Calculated properties

compound  symmetry  case  theory  remark  result
Si(100)-(2×1), with one H on each dimer atom, then modified (added HCl: 5.1 per nm²)  -  recoil ejection of H from the surface, kick along the outward normal to the H atom, which has 1 H-Si bond to the surface and lies 1.55 Å below the highest atom, 1.18 nm² cell at 0 K, one trajectory after a recoil of 4.123 eV  r²SCAN molecular dynamics  -  rise of the H (at 1.98 fs) 0.54 Å; rise of the H (at 4.31 fs) 1.06 Å; rise of the H (at 7.44 fs) 1.54 Å; rise of the H (at 12.57 fs) 2.02 Å; rise of the H (at 25.32 fs) 2.53 Å; rise of the H (at 62.42 fs) 3.01 Å
bixbyite In2O3  Ia-3  Mg on In's site next to Ti on In's site, charge 0, on the In site with 6 O at 2.18 Å and the In site with 6 O at 2.13 to 2.23 Å, atom: O with 1 Ti at 2.06 Å, 2 In at 2.13 to 2.20 Å and 1 Mg at 2.15 Å, 2.1 Å from the defect  r²SCAN  -  Bader charge of O (ground state) -1.32 e; change in the Bader charge of O (from the perfect crystal) -0.03 e
a-Al2O3 functionalized with OH at 7.2 groups/nm²  -  N atom (in C12H33N4Zr; bonded to 2 C and Zr; one of 3 alike) of reacted Zr(NEtMe)4 (turned into C12H33N4Zr (with H from the slab, on O)), adsorbed at an areal density of 0.45/nm²  PBEsol ΔSCF on r²SCAN+rVV10 geometries  not checked against measurements; one small patch, and a learned potential made the glass; the surface is metastable, as it has a lower form; other products may be lower  core-level N 1s binding-energy shift (relative to N bonded to 2 C and Zr in gaseous Zr(NEtMe)4) 0.16 eV
alpha-quartz SiO2  #154  C-P pair (C_{O}–P_{Si}), net spin moment: 0 μB for charge +3, 1 μB for charge +2  r²SCAN  one charge is never the lowest (negative U); the pair isn't bound at some charges; an unsure charge correction; this method missed its lab check  transition level above valence band (+3/+2) 0.47 eV; transition level below conduction band (+3/+2) 6.14 eV
single Sn atom adsorbed on suspended single-layer black phosphorus  -  -  r²SCAN+rVV10  -  most stable charge with Fermi level in mid gap 0.00 e
α-In2Se3-type monolayer of Al2SSe2 (S-Al-Se-Al-Se from the bottom)  -  reversed polarity (4-fold metal at top), cell clamped to the polar one (4-fold metal at bottom)  HSE06 on r²SCAN+rVV10 geometries  not checked against measurements  valence band maximum relative to the vacuum above (at 0.12 of the way from Γ to M) -5.267 eV; conduction band minimum relative to the vacuum above (at M) -2.691 eV
gaseous Fe(iPr-amd)2⁺  -  sextet, cation of: bis(N,N'-diisopropylacetamidinato)iron  ωB97X-D3(BJ)  -  Hirshfeld charge on the Fe atom 0.60 e; Hirshfeld charge on each N,N'-diisopropylacetamidinato ligand 0.20 e; Hirshfeld spin population on the Fe atom 4.08; Hirshfeld spin population on each N,N'-diisopropylacetamidinato ligand 0.46
an extra B atom in amorphous Ru50Ta50  -  in one cell, at the highest saddle of the easiest endless path, with nearby atoms Ru 2.02, Ru 2.09, Ta 2.24, Ta 2.26, Ta 2.28, Ta 2.74, Ta 2.84 Å away  r²SCAN  a learned potential made the glass; no mode is imaginary here, as the unstable one also moves the host  vibrational frequency of B in the fixed host (lowest of three modes) 281 cm⁻¹; vibrational frequency of B in the fixed host (middle of three modes) 616 cm⁻¹; vibrational frequency of B in the fixed host (highest of three modes) 719 cm⁻¹
gas-phase ligand exchange PtH2(CH3)Cp + AlH3 → PtH3Cp + AlH2(CH3)  -  -  transition-state theory with Eckart tunneling on ωB97M-V//ωB97X-D3(BJ)  not checked against measurements; one step's saddle wasn't found in DFT  log10 of the reaction probability per collision (100 °C, high-pressure limit) -9.2; log10 of the reaction probability per collision (200 °C, high-pressure limit) -8.2; log10 of the reaction probability per collision (300 °C, high-pressure limit) -7.5; log10 of the reaction probability per collision (400 °C, high-pressure limit) -7.0
β-Si3N4(0001) with 6.0 NH2 and 6.0 NH per nm²  -  reaction N-MoF5* + N2H4 → N-MoF4(NHNH2)* + HF (co-reactant's ligand exchange; following N-H* + MoF6 → N-MoF5* + HF; the grafted Mo is bonded to one N of the surface; one surface proton has also moved), 1.50 nm² cell  ωB97M-V//r²SCAN+rVV10  r2SCAN+rVV10 missed its lab check on barriers; a higher saddle may lie on the way; its electronic state is in doubt; the saddle covers only a later part of the step; the saddle covers only part of the step  reverse barrier (from the adsorbed products) 0.55 eV
H-decorated N dangling bond at an Si–N–Si site close to the Si3N4-on-Si(001) interface  -  located in Si, interface 1 at a distance of 0.6 Å  r²SCAN  one site in one model; a lower structure may be missing; the same calculation in HSE06 missed its lab check  binding energy (positive if bound) relative to a free H atom (charge 0 before and after) 3.88 eV; binding energy (positive if bound) relative to a free H atom (Fermi level at the VBM of Si) 3.88 eV; binding energy (positive if bound) relative to a free H atom (Fermi level at mid-gap of Si) 3.66 eV; binding energy (positive if bound) relative to a free H atom (Fermi level at the CBM of Si) 3.28 eV
clean Cu(110)  -  ordered monolayer of the thiol C8H18S (R-SH → RS* + ½ H2, R = octyl), 3.72 molecules/nm², 1 per cell  BEEF-vdW on rev-vdW-DF2 geometries  this kind of calculation missed its lab check; without the metal adatoms that real thiolates bind; such changes were mostly too negative; a thicker slab binds a little more weakly  change in work function on coating -0.51 eV